Computed values

Within r2SCAN on r2SCAN+rVV10 geometries, a surface Cu atom (bonded to 9 Cu, and to O of the adsorbate; 0.1 Å above the adsorbate-free surface's top heavy atom; one of 2 alike) beside intact adsorbed Hf(OMe)4 on pristine copper (111) substrate (coverage 1.14 per nm²) is found to have a Bader charge on Cu in the ground state of 0.20 e and a Cu Bader charge (core-hole state, incl. hole charge) of 0.70 e.